DFT results

| crystal | symmetry | functional | result |
|---|---|---|---|
| Gd₂CaPo₄ | P2/m, #10 | r2SCAN+rVV10 | hole effective mass along b 0.39 mₑ; hole eff. mass (a direction) 0.48 mₑ; out-of-plane hole effective mass (⊥ ab) 0.85 mₑ |
| SnSb4Se7 | P-3m1 | r2SCAN+rVV10 | valence-band hole effective mass within the ab plane 0.33 mₑ; m_h* (∥ c) 0.24 mₑ |
| Au₂CuF₈ | P1̄, #2 | r2SCAN+rVV10 | hole effective mass at 3° from [101̄] 1.7 mₑ; hole effective mass at 21° from [11̄0] 22 mₑ |
| C₉H₇BrCl₃N₃ | P2₁, #4 | r2SCAN+rVV10 | hole effective mass along b 2.3 mₑ; hole effective mass m_h* at 4° from [100] 37 mₑ |